formula; functional; remark; result
amorphous Hf58Si30Zr12 oxynitride with 43% N; r2SCAN with HSE06's shift; a learned potential made the glass; "calculated optical band gap Eg from the Tauc plot 3.53 eV; real part of the refractive index at 633 nm 2.272"
Ge-Se-As-Sb glass (31 at.% Se, 15 at.% As and 12 at.% Sb, balance Ge); DFT (r2SCAN); a learned potential made the glass; total dielectric constant (electronic + ionic) 21.2
a-ZrO2-Al2O3-TeO2 (molar ratio 70.3:21.2:8.5); r2SCAN with HSE06's shift; a learned potential made the glass; "calculated optical band gap Eg from the Tauc plot 4.89 eV; real part of the refractive index at 633 nm 2.023"
tantalum silicon germanium oxide glass (Ta0.74Si0.14Ge0.12O2.37); r2SCAN with HSE06's shift; a learned potential made the glass; "calculated optical band gap Eg from the Tauc plot 4.88 eV; real part of the refractive index at 633 nm 1.966"
amorphous Al93Si7 oxide; DFT (r2SCAN); a learned potential made the glass; total dielectric constant (electronic + ionic) 8.86
hafnium scandium zirconium oxide glass (Hf0.54Sc0.25Zr0.21O1.875); DFT (r2SCAN); a learned potential made the glass; total dielectric constant (electronic + ionic) 21.7
ITZO glass (In:Zn:Sn = 63:21:16); r2SCAN+rVV10; a learned potential made the glass; "density (d) 6.665 g cm⁻³; Young's modulus of elasticity 106 GPa; mean cation coordination number 5.42; mean bond distance 2.118 Å; energy of formation -1.74 eV per atom"
Hf-La-Y-O glass (cation ratio Hf:La:Y = 79:13:8); r2SCAN+rVV10; a learned potential made the glass; "density (d) 8.709 g cm⁻³; Young's modulus of elasticity 133 GPa; mean cation coordination number 6.49; mean bond distance 2.183 Å; energy of formation -3.76 eV per atom"
Zr14.5La13Hf10.7O45.1N16.7 glass; r2SCAN+rVV10; a learned potential made the glass; "density (d) 6.880 g cm⁻³; Young's modulus of elasticity 121 GPa; mean cation coordination number 6.18; mean bond distance 2.269 Å; energy of formation -3.13 eV per atom"
Ta-Ti-O glass (cation ratio Ta:Ti = 78:22); r2SCAN with HSE06's shift; a learned potential made the glass; "calculated optical band gap Eg from the Tauc plot 4.32 eV; real part of the refractive index at 633 nm 2.146"
tantalum zirconium barium silicon oxide glass (Ta0.68Zr0.15Ba0.09Si0.08O2.25); r2SCAN with HSE06's shift; a learned potential made the glass; "calculated optical band gap Eg from the Tauc plot 4.78 eV; real part of the refractive index at 633 nm 2.040"
amorphous Bi63Ta37 oxide; r2SCAN+rVV10; a learned potential made the glass; "density (d) 8.437 g cm⁻³; Young's modulus of elasticity 64.7 GPa; mean cation coordination number 5.69; mean bond distance 2.191 Å; energy of formation -2.13 eV per atom"
boron silicon aluminum oxide glass (B0.64Si0.31Al0.05O1.655); DFT (r2SCAN); a learned potential made the glass; total dielectric constant (electronic + ionic) 3.69
Si-Mg-O glass (cation ratio Si:Mg = 85:15); r2SCAN+rVV10; a learned potential made the glass; "density (d) 2.302 g cm⁻³; Young's modulus of elasticity 68.3 GPa; mean cation coordination number 4.06; mean bond distance 1.684 Å; energy of formation -2.95 eV per atom"
Se-Sb-Ge glass (35 at.% Sb and 17 at.% Ge, balance Se); r2SCAN with HSE06's shift; "a learned potential made the glass; this method failed a lab check: Tauc gap, between like materials"; calculated optical band gap Eg from the Tauc plot 0.932 eV
(Zr0.68Si0.32)O2 glass; r2SCAN with HSE06's shift; a learned potential made the glass; "calculated optical band gap Eg from the Tauc plot 5.24 eV; real part of the refractive index at 633 nm 1.972"
amorphous Si19Sb12Se54Te15; r2SCAN with HSE06's shift; "a learned potential made the glass; this method failed a lab check: Tauc gap, between like materials"; calculated optical band gap Eg from the Tauc plot 1.60 eV
aluminum calcium silicon oxide glass (Al0.47Ca0.38Si0.15O1.385); DFT (r2SCAN); a learned potential made the glass; total dielectric constant (electronic + ionic) 9.42
amorphous Hf53La27Zr20 oxide; DFT (r2SCAN); a learned potential made the glass; total dielectric constant (electronic + ionic) 21.4
amorphous Si43Te57; r2SCAN+rVV10; a learned potential made the glass; "density (d) 4.194 g cm⁻³; Young's modulus of elasticity 25.0 GPa; mean coordination number ⟨r⟩ 2.88; mean bond distance 2.505 Å; energy of formation 0.0429 eV per atom"
Si-Y-Al-O glass (cation ratio Si:Y:Al = 82:12:6); DFT (r2SCAN); a learned potential made the glass; total dielectric constant (electronic + ionic) 5.10
amorphous Sn74Ga14Ge6W6 oxide; r2SCAN with HSE06's shift; a learned potential made the glass; "calculated optical band gap Eg from the Tauc plot 2.68 eV; real part of the refractive index at 633 nm 2.027"
magnesium silicon yttrium oxide glass (Mg0.5Si0.36Y0.14O1.43); hybrid DFT (HSE06); a learned potential made the glass; calculated band gap including tail states 5.35 eV
amorphous Sn67In24Zn9 oxide; DFT (r2SCAN); a learned potential made the glass; total dielectric constant (electronic + ionic) 15.5